crystal	case	functional	remark	result
pair of neutral O and Sr atoms in vacuum	lowest-energy state found, zero impact parameter, as a function of c.m. collision energy	scalar-relativistic PBE0	not checked against measurements	minimum internuclear distance at a collision energy of 1000 eV 0.4274 Å; minimum internuclear distance at a collision energy of 3000 eV 0.2773 Å
pair of neutral F and Sb atoms in vacuum	lowest-energy state found, zero impact parameter, as a function of c.m. collision energy	scalar-relativistic r2SCAN	not checked against measurements	minimum internuclear distance at a collision energy of 1000 eV 0.4855 Å; minimum internuclear distance at a collision energy of 3000 eV 0.3171 Å
pair of neutral Ti and Sb atoms in vacuum	lowest-energy state found, zero impact parameter, as a function of c.m. collision energy	scalar-relativistic MP2	not checked against measurements	minimum internuclear distance at a collision energy of 100 eV 1.129 Å; minimum internuclear distance at a collision energy of 300 eV 0.855 Å; minimum internuclear distance at a collision energy of 1000 eV 0.609 Å
pair of neutral C and Ge atoms in vacuum	lowest-energy state found, zero impact parameter, as a function of c.m. collision energy	scalar-relativistic CCSD(T)	not checked against measurements	minimum internuclear distance at a collision energy of 1 eV 1.353 Å; minimum internuclear distance at a collision energy of 3 eV 1.296 Å; minimum internuclear distance at a collision energy of 10 eV 1.170 Å; minimum internuclear distance at a collision energy of 30 eV 0.990 Å; minimum internuclear distance at a collision energy of 100 eV 0.747 Å; minimum internuclear distance at a collision energy of 300 eV 0.546 Å
pair of neutral Y and Sb atoms in vacuum	lowest-energy state found, zero impact parameter, as a function of c.m. collision energy	scalar-relativistic CCSD(T)	not checked against measurements	minimum internuclear distance at a collision energy of 3000 eV 0.4932 Å
pair of neutral Co and Tc atoms in vacuum	lowest-energy state found, zero impact parameter, as a function of c.m. collision energy	scalar-relativistic MP2	not checked against measurements	minimum internuclear distance at a collision energy of 100 eV 1.001 Å; minimum internuclear distance at a collision energy of 300 eV 0.799 Å; minimum internuclear distance at a collision energy of 1000 eV 0.600 Å; minimum internuclear distance at a collision energy of 3000 eV 0.4228 Å
an isolated pair of neutral Be and Co atoms	lowest electronic state found, head-on collision, by centre-of-mass energy	scalar-relativistic ωB97M-V	not checked against measurements	minimum internuclear distance at a collision energy of 1 eV 1.490 Å; minimum internuclear distance at a collision energy of 3 eV 1.320 Å; minimum internuclear distance at a collision energy of 10 eV 1.094 Å; minimum internuclear distance at a collision energy of 30 eV 0.870 Å; minimum internuclear distance at a collision energy of 100 eV 0.652 Å; minimum internuclear distance at a collision energy of 300 eV 0.4625 Å
an isolated pair of neutral I and Au atoms	lowest electronic state found, head-on collision, by centre-of-mass energy	scalar-relativistic MP2	not checked against measurements	minimum internuclear distance at a collision energy of 1 eV 1.977 Å; minimum internuclear distance at a collision energy of 3 eV 1.900 Å; minimum internuclear distance at a collision energy of 10 eV 1.742 Å; minimum internuclear distance at a collision energy of 30 eV 1.537 Å; minimum internuclear distance at a collision energy of 100 eV 1.277 Å; minimum internuclear distance at a collision energy of 300 eV 1.035 Å
an isolated pair of neutral Cr and Ru atoms	lowest electronic state found, head-on collision, by centre-of-mass energy	scalar-relativistic MP2	not checked against measurements; far from CCSD(T), as second order isn't enough	minimum internuclear distance at a collision energy of 30 eV 1.192 Å
pair of neutral Sn and Hf atoms in vacuum	lowest-energy state found, zero impact parameter, as a function of c.m. collision energy	scalar-relativistic Hartree-Fock	not checked against measurements	minimum internuclear distance at a collision energy of 300 eV 0.982 Å; minimum internuclear distance at a collision energy of 1000 eV 0.735 Å; minimum internuclear distance at a collision energy of 3000 eV 0.541 Å
pair of neutral Fe and Ru atoms in vacuum	lowest-energy state found, zero impact parameter, as a function of c.m. collision energy	scalar-relativistic r2SCAN	not checked against measurements	minimum internuclear distance at a collision energy of 1000 eV 0.599 Å; minimum internuclear distance at a collision energy of 3000 eV 0.4212 Å
pair of neutral Rh and Ta atoms in vacuum	lowest-energy state found, zero impact parameter, as a function of c.m. collision energy	scalar-relativistic MP2	not checked against measurements	minimum internuclear distance at a collision energy of 300 eV 0.937 Å; minimum internuclear distance at a collision energy of 3000 eV 0.528 Å
pair of neutral Sr and Ta atoms in vacuum	lowest-energy state found, zero impact parameter, as a function of c.m. collision energy	scalar-relativistic Hartree-Fock	not checked against measurements	minimum internuclear distance at a collision energy of 300 eV 0.942 Å; minimum internuclear distance at a collision energy of 1000 eV 0.693 Å; minimum internuclear distance at a collision energy of 3000 eV 0.512 Å
pair of neutral P and I atoms in vacuum	lowest-energy state found, zero impact parameter, as a function of c.m. collision energy	scalar-relativistic ωB97M-V	not checked against measurements	minimum internuclear distance at a collision energy of 1000 eV 0.573 Å; minimum internuclear distance at a collision energy of 3000 eV 0.3844 Å
pair of neutral N and Bi atoms in vacuum	lowest-energy state found, zero impact parameter, as a function of c.m. collision energy	scalar-relativistic LDA	not checked against measurements; lacks spin-orbit coupling, which matters here	minimum internuclear distance at a collision energy of 1 eV 1.494 Å; minimum internuclear distance at a collision energy of 3 eV 1.449 Å; minimum internuclear distance at a collision energy of 10 eV 1.340 Å; minimum internuclear distance at a collision energy of 30 eV 1.176 Å; minimum internuclear distance at a collision energy of 100 eV 0.936 Å; minimum internuclear distance at a collision energy of 300 eV 0.708 Å
pair of neutral Be and Al atoms in vacuum	lowest-energy state found, zero impact parameter, as a function of c.m. collision energy	scalar-relativistic PBE0	not checked against measurements	minimum internuclear distance at a collision energy of 1 eV 1.756 Å; minimum internuclear distance at a collision energy of 3 eV 1.552 Å; minimum internuclear distance at a collision energy of 10 eV 1.251 Å; minimum internuclear distance at a collision energy of 30 eV 0.908 Å; minimum internuclear distance at a collision energy of 100 eV 0.614 Å; minimum internuclear distance at a collision energy of 300 eV 0.4151 Å
pair of neutral O and Rh atoms in vacuum	lowest-energy state found, zero impact parameter, as a function of c.m. collision energy	scalar-relativistic LDA	not checked against measurements	minimum internuclear distance at a collision energy of 1 eV 1.280 Å; minimum internuclear distance at a collision energy of 3 eV 1.247 Å; minimum internuclear distance at a collision energy of 10 eV 1.160 Å; minimum internuclear distance at a collision energy of 30 eV 1.019 Å; minimum internuclear distance at a collision energy of 100 eV 0.822 Å; minimum internuclear distance at a collision energy of 300 eV 0.640 Å
an isolated pair of neutral Cd and Re atoms	lowest electronic state found, head-on collision, by centre-of-mass energy	scalar-relativistic LDA	not checked against measurements	minimum internuclear distance at a collision energy of 300 eV 0.973 Å; minimum internuclear distance at a collision energy of 1000 eV 0.736 Å; minimum internuclear distance at a collision energy of 3000 eV 0.542 Å
pair of neutral Fe and Ga atoms in vacuum	lowest-energy state found, zero impact parameter, as a function of c.m. collision energy	scalar-relativistic MP2	not checked against measurements; less sure, as one determinant describes the pair poorly	minimum internuclear distance at a collision energy of 3 eV 1.748 Å
pair of neutral Si and Sb atoms in vacuum	lowest-energy state found, zero impact parameter, as a function of c.m. collision energy	scalar-relativistic CCSD(T)	not checked against measurements	minimum internuclear distance at a collision energy of 1000 eV 0.554 Å
pair of neutral Tc and W atoms in vacuum	lowest-energy state found, zero impact parameter, as a function of c.m. collision energy	scalar-relativistic PBE0	not checked against measurements; lacks spin-orbit coupling, which matters here	minimum internuclear distance at a collision energy of 1 eV 1.660 Å; minimum internuclear distance at a collision energy of 3 eV 1.612 Å; minimum internuclear distance at a collision energy of 10 eV 1.504 Å; minimum internuclear distance at a collision energy of 30 eV 1.354 Å; minimum internuclear distance at a collision energy of 100 eV 1.145 Å
an isolated pair of neutral Ca and Mo atoms	lowest electronic state found, head-on collision, by centre-of-mass energy	scalar-relativistic Hartree-Fock	not checked against measurements	minimum internuclear distance at a collision energy of 1000 eV 0.572 Å; minimum internuclear distance at a collision energy of 3000 eV 0.3911 Å
pair of neutral Ca and Mn atoms in vacuum	lowest-energy state found, zero impact parameter, as a function of c.m. collision energy	scalar-relativistic r2SCAN	not checked against measurements	minimum internuclear distance at a collision energy of 1 eV 2.006 Å; minimum internuclear distance at a collision energy of 3 eV 1.682 Å; minimum internuclear distance at a collision energy of 10 eV 1.409 Å; minimum internuclear distance at a collision energy of 30 eV 1.168 Å; minimum internuclear distance at a collision energy of 100 eV 0.907 Å; minimum internuclear distance at a collision energy of 300 eV 0.694 Å
pair of neutral Zn and Pb atoms in vacuum	lowest-energy state found, zero impact parameter, as a function of c.m. collision energy	scalar-relativistic PBE0	not checked against measurements; lacks spin-orbit coupling, which matters here	minimum internuclear distance at a collision energy of 1 eV 2.089 Å; minimum internuclear distance at a collision energy of 3 eV 1.925 Å; minimum internuclear distance at a collision energy of 10 eV 1.680 Å; minimum internuclear distance at a collision energy of 30 eV 1.431 Å; minimum internuclear distance at a collision energy of 100 eV 1.160 Å